Simulation summary

According to PBEsol, a neutral missing S atom (Va_S) (site 8 of 8) in VMo2NbS8 (Cm) (24-atom supercell) has an average DOS within approximately ±0.4 eV of the Fermi level of 0.461 states/eV per atom.

According to HSE06, a neutral Mg interstitial in Mg2Sc2Cu (I4/mmm) (25-atom cell) (remark: doubtful: the average over energy may be far from the value at the Fermi level itself, and can even change the other way) has an average DOS within approximately ±0.4 eV of the Fermi level of 0.534 states/eV per atom.

At the AM05 level, Hf2Pt3Ni3 (P63/mmc) shows an average DOS within approximately ±0.4 eV of the Fermi level of 0.214 states/eV per atom.

At the PBEsol level, Fe substituting for Al (Fe_Al) (site 1 of 7) in Co3Ni4Al7 (P4mm) (x_Fe = 14.3%) shows an average DOS within approximately ±0.4 eV of the Fermi level of 0.631 states/eV per atom, a spin polarisation of the electronic states near the Fermi level of -26.01 %, a net spin magnetisation per cell of 3.293 μ_B and a largest single-site spin moment (m_max) of 2.736 μ_B.

At the HISS level, a neutral Nb-on-Ir antisite in Ti3Nb3Ir2 (R32) (32-atom cell) shows an average DOS within approximately ±0.4 eV of the Fermi level of 0.635 states/eV per atom.

At the MS-PBEl level, O substituting for Cl in Cs2NaYbCl6 (Fm-3m) (1 in 24) shows an average DOS within approximately ±0.4 eV of the Fermi level of 0.479 states/eV per atom.

At the r2SCAN level, MgPt6Ga (P4/mmm) shows an average DOS within approximately ±0.4 eV of the Fermi level of 0.637 states/eV per atom.

According to PBEsol, Ta2Nb2V3C7 (R-3m) has an average DOS within approximately ±0.4 eV of the Fermi level of 0.456 states/eV per atom, an arithmetic mean of the Voigt and Reuss shear moduli of 211.7 GPa, a Young's modulus E in the Hill approximation of 521.3 GPa, a C11 of 594.8 GPa, a C12 of 166.9 GPa and a C13 of 211.2 GPa.

According to r2SCAN, Ni substituting for Cu (Ni_Cu) in Sr2Cu (I4/mcm) (1 out of 8) has an average DOS within approximately ±0.4 eV of the Fermi level of 0.756 states/eV per atom.

At the vdW-DF-cx level, TaNb4Si3 (C2/c) shows an average DOS within approximately ±0.4 eV of the Fermi level of 0.557 states/eV per atom.

According to rVV10, Zr substituting for Ga (Zr_Ga) in h-GaTe (1 out of 16) has an average DOS within approximately ±0.4 eV of the Fermi level of 0.173 states/eV per atom.

At the HISS level, a neutral Ta-on-Ni antisite defect (Ta_Ni) in Ta2V3Ni (R-3m) (24-atom supercell) shows an average DOS within approximately ±0.4 eV of the Fermi level of 0.630 states/eV per atom.

According to HSE06, La4PAsSb2 (P2/m) has an average DOS within approximately ±0.4 eV of the Fermi level of 0.092 states/eV per atom.

At the LDA level, Cd substituting for Ag (Cd_Ag) (site 3 of 6) in Ag2Cu (P3m1) (1 out of 24) shows an average DOS within approximately ±0.4 eV of the Fermi level of 0.275 states/eV per atom.

At the r2SCAN level, La substituting for Hf (La_Hf) in Hf2Ge (I4/mcm) (1 out of 16) shows an average DOS within approximately ±0.4 eV of the Fermi level of 0.455 states/eV per atom.

At the LDA level, Pt5InBi (P4/mmm) shows an average DOS within approximately ±0.4 eV of the Fermi level of 0.406 states/eV per atom.